Simulation summary

Within r2SCAN+rVV10, ZrO$_2$:Sc,Ta (6.25 and 6.25 cat%, respectively) in the monoclinic P21/c phase (fully relaxed, single Zr$_{28}$Sc$_2$Ta$_2$O$_{64}$ SQS) is found to have an angle between the a and c axes of the monoclinic cell (β) of 99.2 deg and a V/N$_{cation}$ of 34.72 Å3.
P21/c Hf$_{0.5}$Zr$_{0.5}$O$_2$ with 6.25% of the cations replaced by Ge (fully relaxed, single Hf$_{15}$Zr$_{15}$Ge$_2$O$_{64}$ SQS) was studied in r2SCAN+rVV10, where its angle between the a and c axes of the monoclinic cell (β) equals 98.8 deg and its V/N$_{cation}$ equals 34.50 Å3.